DFT results

Formula & Space group & Method & Remark & Result \\
\hline
ScAl & Cmcm & r2SCAN & the magnetic order is undecided & largest atomic moment 0.23 μB; magnetisation 0.13 T; size of the spin polarisation at Fermi level 23 %; lead of parallel spins over the best other order 1 meV per magnetic atom \\
SrPrCrO4 & I4mm & r2SCAN & 4f moments left out & largest atomic moment 2.28 μB; magnetisation 0.00 T; lead of parallel spins over the best other order -99 meV per magnetic atom \\
TaVH$_4$ & I4$_1$/amd & r2SCAN & - & largest atomic moment 1.14 μB; magnetisation 0.00 T; size of the spin polarisation at Fermi level 0.0 %; lead of parallel spins over the best other order -31 meV per magnetic atom \\
V$_2$Pd & P4/nmm & r2SCAN & - & largest atomic moment 1.00 μB; magnetisation 0.00 T; size of the spin polarisation at Fermi level 0.0 %; lead of parallel spins over the best other order -13 meV per magnetic atom \\
ordered Fe$_3$Ge$_{0.5}$Si$_{0.5}$ & P$\bar{6}$m2 & r2SCAN & - & largest atomic moment 2.60 μB; magnetisation 1.82 T; size of the spin polarisation at Fermi level 24 %; lead of parallel spins over the best other order 65 meV per magnetic atom \\
Ti2RhH2 & I4/mmm & r2SCAN & the magnetic order is undecided & largest atomic moment 0.16 μB; magnetisation 0.15 T; size of the spin polarisation at Fermi level 24 %; lead of parallel spins over the best other order 3 meV per magnetic atom \\
Sc$_2$H$_3$ & Pm$\bar{3}$m & r2SCAN & - & largest atomic moment 0.15 μB; magnetisation 0.08 T; size of the spin polarisation at Fermi level 5 %; lead of parallel spins over the best other order 5 meV per magnetic atom \\
K$_2$Au & Fm$\bar{3}$m & r2SCAN & - & largest atomic moment 0.07 μB; magnetisation 0.06 T; size of the spin polarisation at Fermi level 29 %; lead of parallel spins over the best other order 27 meV per magnetic atom \\